Calculated properties

BeW2CN2 (space group R3m)
functional: r²SCAN
mean atomic volume: 9.4 A^3/atom

BaZrSnO5 (space group R-3m)
functional: r²SCAN
density: 6.35 g cm⁻³
E_hull (compound itself excluded from the hull): 66 meV per atom
cohesive energy (E_coh): 6.04 eV atom⁻¹